First-principles data

With SOGGA, we obtain for ZnSiO<sub>3</sub> ilmenite a CBM effective mass of 0.34 m_e.

With r2SCAN, we obtain for intermetallic Ta<sub>3</sub>W<sub>13</sub> (space group Amm2) (-1% strain applied along the [010] axis) a V/N of 16.2 Å³ per atom.